formula; case; method; remark; result
clean (10-10)-oriented AlN surface; "surface N atom (bonded to 3 Al, and to Si of the adsorbate; 0.2 Å above the adsorbate-free surface's top heavy atom) beside intact adsorbed SiH3(NMe2), 1.08 nm⁻² coverage"; PBEsol ΔSCF on r2SCAN+rVV10 geometries; "its lab check passed, but had no case like this; at best metastable, as a reacted form is lower"; "N 1s binding energy (referenced to the vacuum level of the adsorbate-free surface, calibrated to one measured line) 402.37 eV; binding energy offset of the nitrogen 1s photoemission peak from the substrate's own peak 1.02 eV"
OH/H-terminated Si(100)-(2×1) (one of each per dimer, all OH on the same side of the dimer row); "N atom (bonded to 2 C and Hf; one of 4 alike) of intact adsorbed Hf(NEtMe)4, 0.42 nm⁻² coverage"; HSE06 ΔSCF on r2SCAN+rVV10 geometries; "its lab check passed, but had no case like this; the surface is metastable, as it has a lower form; at best metastable, as a reacted form is lower"; N 1s binding energy (referenced to the vacuum level of the adsorbate-free surface, calibrated to one measured line) 402.37 eV
β-Si3N4(0001) slab terminated by 6.0 NH2 and 6.0 NH per square nanometer of surface; "N atom (in C4H12N2Si; bonded to 2 C and Si; accepting an H bond from N; one of 2 alike) of the adsorbed product of the step N-SiH(NMe2)2* + H → N-Si(NMe2)2* + H2 (earlier: SiH(NMe2)3 binds at N-H and loses NMe2 as HNMe2), 0.67 nm⁻² coverage"; r2SCAN ΔSCF on r2SCAN+rVV10 geometries; "its lab check passed, but had no case like this; the product may have lower forms"; "N 1s binding energy (referenced to the vacuum level of the adsorbate-free surface, calibrated to one measured line) 402.69 eV; binding energy offset of the nitrogen 1s photoemission peak from the substrate's own peak 2.27 eV; N 1s initial-state shift vs. the substrate line 1.61 eV; final-state term of ΔEB(N 1s) relative to the substrate peak 0.66 eV"
NH-terminated TiN(111) (1 ML of NH on the sites of the next N layer); "N atom (in C6H18N3Ti; bonded to 2 H and Ti) of the adsorbed product of the step N-Ti(NEtMe)3* + NH3 → N-Ti(NH2)(NEtMe)2* + HNEtMe (earlier: Ti(NEtMe)4 binds at N-H and loses NEtMe as HNEtMe), 1.08 nm⁻² coverage"; PBEsol ΔSCF on r2SCAN+rVV10 geometries; "its lab check passed, but had no case like this; an idealized termination; the product may have lower forms; the hole is probably overscreened in this small cell"; "binding energy of the N 1s photoemission line (zero at the Fermi level, calibrated using one measured line) 397.68 eV; binding energy offset of the nitrogen 1s photoemission peak from the substrate's own peak 0.25 eV"
a-Al2O3 functionalized with OH at 7.2 groups/nm²; "N atom (in NH; bonded to H, and to O of the surface; accepting an H bond from O) of reacted atomic N (turned into NH (with H from the slab, on O)), 0.90 nm⁻² coverage"; r2SCAN ΔSCF on r2SCAN+rVV10 geometries; "its lab check passed, but had no case like this; one small patch, and a learned potential made the glass; the surface is metastable, as it has a lower form; other products may be lower; less sure, as electrons probably drifted into a level that the hole pulls down; about the mean of a spin-split line"; N 1s binding energy (referenced to the vacuum level of the adsorbate-free surface, calibrated to one measured line) 405.27 eV